Computed values

Q: What does LDA give for AlVGe2 (R3m) (at 10 GPa) (remark: doubtful)?
A: The electronic DOS in a window of about ±0.2 eV centered on the Fermi energy is 0.660 states/eV per atom.

Task: estimate the PET-OMat-S (machine-learned potential) result for cubic CsSnBr3 (Pm-3m).
Answer: VRH shear modulus G 8.39 GPa, Young's modulus (Voigt–Reuss–Hill average) 21.96 GPa, elastic stiffness c11 43.66 GPa, elastic stiffness c12 6.95 GPa, elastic stiffness c44 4.66 GPa and isotropic Poisson ratio (VRH) 0.309

Q: What does TPSS give for hafnium vanadium molybdenum silicide (Hf2VMoSi4) (Pmmm) (remark: doubtful: it includes the strain energy of another functional's geometry)?
A: The formation energy from the elements is -0.30 eV atom⁻¹.

Q: What does PBEsol give for In2AlAs3 (P3m1) (-1% uniaxial strain along [1-100])?
A: The average strain perpendicular to the loading direction is 0.280 %.

Q: What does LDA give for NbTeF2 (P4/mmm) (+1.2% (001) biaxial strain)?
A: The V/N is 21.6 Å^3/atom.

Q: What does PET-OMat-S (machine-learned potential) give for intermetallic CoAl7 (P-6m2)?
A: The elastic stiffness c44 is 1.11 GPa and the isotropic Poisson ratio (VRH) is 0.438.

Q: What does PBE+D3 give for cadmium magnesium gallium oxide (CdMgGa4O8) (F-43m)?
A: The electron effective mass m* is 0.24 m0.

Q: What does PBE give for K2ClBr (R-3m) ([11-20] axis strained by +3%, remaining dimensions unchanged) (remark: without LO-TO splitting)?
A: The top zone-centre optical mode is 137 cm-1.

Q: What does PBE give for gallium aluminum antimonide (GaAlSb2) (P3m1) (remark: without LO-TO splitting)?
A: The top zone-centre optical mode is 307 cm-1.

Q: What does r2SCAN give for CoTlCrO4 (Imma)?
A: The largest atomic spin magnetic moment is 2.860 μ_B.

Q: What does PBEsol give for copper oxide (CuO) (P4_2/mmc) (+1.2% (001) biaxial strain)?
A: The out-of-plane strain ε⊥ for the (001) orientation is -0.912 %.

Task: estimate the r2SCAN result for intermetallic Y3Ga8 (Immm) (fixed Ca3Ga8 cell).
Answer: mean nearest-neighbor separation 2.690 Å and mean first-shell distance at the Y site 3.301 Å

Task: estimate the SevenNet-0 (machine-learned potential) result for Pb2NaO6I (Fm-3m).
Answer: formation energy from the elements -0.96 eV atom⁻¹

Q: What does PBEsol give for intermetallic Ta2AuPd (Pmmm)?
A: The electronic DOS in a window of about ±0.2 eV centered on the Fermi energy is 0.619 states/eV per atom and the Fermi-surface average of vF is 5.499 10⁵ m/s.

Task: estimate the PBEsol result for Cu2SSe (P3m1).
Answer: electronic DOS in a window of about ±0.2 eV centered on the Fermi energy 0.800 states/eV per atom

Q: What does r2SCAN give for Li2GeMoO6 (R-3) (under an applied pressure of 2 GPa) (remark: doubtful)?
A: The electron effective mass m* is 1.62 m0.